Computed values

At the RPBE on r2SCAN geometries level, vacancy-assisted Cr migration in ruthenium monosilicide (RuSi) (space group Pm-3m) (Ru sublattice, paired with V_Ru, rich limits at the elemental references or the onset of spontaneous vacancy formation, other compounds not considered) (remark: the same calculation in r2SCAN missed its lab check; may not be converged with the cell's size; an upper bound; sensitive to the numerical settings; diffusion in real samples may be far faster) shows an activation energy of diffusion with equilibrium vacancies, Ru-rich of 4.53 eV and an activation energy of diffusion with equilibrium vacancies, Si-rich of 4.06 eV.

At the rev-vdW-DF2 level, a single Os adatom on bare MgO(100) (remark: the same calculation in r2SCAN+rVV10 missed its lab check on barriers; functionals disagree on its spin) shows a lowest hopping diffusion barrier of 0.524 eV.

According to r2SCAN+rVV10, a surface Cu atom (bonded to 9 Cu, and to Cl of the adsorbate; level with the adsorbate-free surface's top heavy atom; one of 4 alike) beside intact adsorbed WCl5 on bare Cu(111) (coverage 1.14 per nm²) (remark: may be in another magnetic state) has a minimum bond distance r_min(Cu–Cu) of 2.49 Å, a longest Cu–Cu bond of 2.56 Å and a Cu–Cl bond length to the adsorbate of 2.47 Å.

According to DFT (r2SCAN), the F-43m GaSb host with phosphorus incorporated at 3.12% of the antimony lattice positions (5.5×10²⁰ cm⁻³) (regular array of uncharged dopant atoms, r2SCAN+rVV10-optimized cell of the undoped host, spin-orbit effects omitted) (remark: not checked against measurements) has an Ω_cell × rms electron–dopant matrix element M_kk′ for k and k′ 0.89 Å⁻¹ apart at 0.14 eV from the band edge of 110 eV Å³.

At the r2SCAN on HSE06 geometries level, Mn on Ga's site next to interstitial F in wurtzite GaN (space group P63mc) (charge +2, spin 1/2, about Cs symmetry, nucleus: Ga with 4 N at 1.92 to 2.01 Å, 3.04 Å from the atom with the most spin, mean of 2 alike) (remark: may be spin-contaminated) shows a C_Q(⁶⁹Ga) of 24.0 MHz and a N↑ − N↓ in the atom's Voronoi cell of 0.006 electrons.

At the PBEsol on r2SCAN geometries level, dissolved Sc in zirconium(III) nitride (ZrN) (space group Fm-3m) (Δμ_i ≤ 0 and vacancy E_f ≥ 0 as the only bounds on the rich limits, no limits from other compounds) (remark: the same calculation in r2SCAN missed its lab check) shows an equilibrium activation energy Q for diffusion via Zr vacancies in the Zr-rich limit, measured from its lowest-energy site of 7.52 eV and an activation energy for Zr-vacancy-mediated diffusion at equilibrium under N-rich conditions, referenced to the most stable site of 4.55 eV.

According to LAK with a full core hole on r2SCAN geometries, an O atom (neighbours Zn at 1.86 Å (which has 4 O), Zn at 2.00 Å (4 O), Zn at 2.02 Å (5 O), In at 2.09 Å (5 O)) in amorphous In-Zn oxide (In:Zn = 1:1) (defect-free, quenched sample 6, 1 eV broadening, energy scale calibrated to ZnO's measured peak) (remark: such values missed their lab check; a learned potential made the glass) has an oxygen K-edge photoabsorption onset (defined by σ reaching 0.25 Mb) of 531.48 eV, an O K-edge XAS intensity-weighted average energy (IWAE, 528–548 eV) of 538.79 eV, an oxygen K-edge absorption peak energy (1st of 2 peaks) of 535.5 eV and an energy of the 2nd of 2 peaks in the O K-edge XANES of 540.0 eV.

At the binary-encounter-Bethe (BEB) theory on G0W0 levels//ωB97X-D3(BJ) level, gaseous LaH(vinyl)2 (name: hydridodivinyllanthanum) (remark: not checked against measurements) shows a total electron-impact ionization cross section at 10 eV of 0.880 Å², a total electron-impact ionization cross section at 12 eV of 2.70 Å², a total electron-impact ionization cross section at 15 eV of 5.29 Å², a total electron-impact ionization cross section at 20 eV of 9.20 Å², a total electron-impact ionization cross section at 30 eV of 14.2 Å² and a total electron-impact ionization cross section at 50 eV of 17.8 Å².

According to HSE06 on r2SCAN+rVV10 geometries, tetragonal (P42/nmc) HfO2 with Ho on 6.25% of the cation sites and compensating vacancies on 1.56% of the O sites (stress-free, one quasi-random Hf30Ho2O63 cell) (remark: not checked against measurements; 4f levels left out) has a theoretical E_gap (counting any defect levels) of 6.09 eV.

According to HSE06 ΔSCF on r2SCAN geometries, an O atom (of a hydroxyl; neighbours In at 2.12 Å (which has 6 O), In at 2.17 Å (6 O), In at 2.34 Å (6 O); H at 0.998 Å; 1.0 Å from the defect) at interstitial H (charge +1; as a hydroxyl; nearest metals In at 2.4 Å, In at 2.4 Å, In at 2.7 Å, Ga at 2.7 Å and Ga at 2.9 Å) in amorphous In-Ga oxide (In:Ga = 2:1) (remark: a learned potential made the glass; without the cell's charged background, about 0.2 eV higher per unit of positive charge) has a ΔBE(O 1s) relative to the O mean in the defect-free film of 1.44 eV.

At the optB86b-vdW level, a bilayer of MoSiGeN4 (N-Si-N-Mo-N-Ge-N from the bottom) on MoSiGeN4 (N-Ge-N-Mo-N-Si-N from the bottom) in AbBcBbA BcCaCcB stacking (stacking written from the bottom layer up, anion sites capitalized) (remark: not checked against measurements) shows an interlayer gap Δz between the interfacial atomic planes of 2.980 Å, a potential step ΔV (upper minus lower vacuum) of 167.0 mV, a rigid-layer shear (C) mode frequency of 17.1 1/cm, an ω_LBM (rigid layers) of 30.0 1/cm and an atom-averaged electrostatic potential of the upper layer minus that of the lower layer of 163.2 mV.

At the DFT (LDA) level, the polar Pca2₁ phase of ZrO2 with 6.25 cat.% Al and H on 3.12% of anion sites (0 GPa, one Zr30Al2O62H2 quasirandom supercell, spatially uniform +P to −P switching, tetragonal pathway) (remark: the same calculation in r2SCAN+rVV10 missed its lab check; real films switch at far lower fields) shows a forward intrinsic coercive field (maximum-slope estimate from the switching path) of 11.1 MV/cm and an E_c,int from the path's maximum slope, backward direction of 8.0 MV/cm.

At the RPBE//rev-vdW-DF2 level, MoBr4 on silicon-terminated tetragonal MoSi2(112) with a pre-existing CH3 coverage of 6.5 per nm² (slab area 1.24 × 10⁻¹⁴ cm² per cell) (remark: the same calculation in rev-vdW-DF2 missed its lab check on clean surfaces; the surface itself rearranges; the layer rearranges into a higher form than its reference, and a lower one may exist; an adsorbed state may be short-lived; it may split as it lands; the layer has a lower arrangement that the search missed; may include a further rebuilding of the surface; it binds differently on the clean surface) shows a change in adsorbate binding energy from the clean surface (positive = weakened, negative = strengthened) of 2.08 eV.

According to rev-vdW-DF2, SiICH3 adsorbed on the silicon-terminated (021) face of the C49 polymorph of TiSi2 (a axis shortest, b axis longest) (remark: some starts fell apart, so it may be short-lived) has a net charge of the adsorbed species by Bader analysis of -0.01 e, a ΔWF on adsorption, 1.36 nm² per adsorbate of -0.22 eV and a largest harmonic frequency of the adsorbed species of 3033 1/cm.

At the G0W0@ωB97X-D3(BJ)//ωB97X-D3(BJ) level, gaseous HfF3(NH2) (name: amidotrifluorohafnium) (remark: not checked against measurements) shows an E_B of occupied level 7 (numbered from the HOMO, degenerate levels grouped) of 26.7 eV and an E_B of occupied level 8 (numbered from the HOMO, degenerate levels grouped) of 35.8 eV.

At the r2SCAN ΔSCF on r2SCAN+rVV10 geometries level, a Ta atom (bonded to 5 Cl, and to 3 Co of the surface) of intact adsorbed TaCl5 on bare Co(0001) slab (adsorption density 1.19 nm⁻²) (remark: not checked against measurements; about the mean of a spin-split line; less sure for a transition metal in a compound) shows an E_B(Ta 4f7/2) + Φ(adsorbate-free surface) − E_B(Ta 4f7/2 of Ta bonded to 5 Cl in gas-phase TaCl5) of -4.82 eV, an initial-state Ta 4f7/2 binding energy shift (vs. Ta bound to 5 Cl in gaseous TaCl5, work function of the adsorbate-free surface added) of -1.29 eV and a final-state (FS) term of the Ta 4f7/2 CLS (ref. Ta bound to 5 Cl in TaCl5 gas, adsorbate-free surface WF added) of -3.53 eV.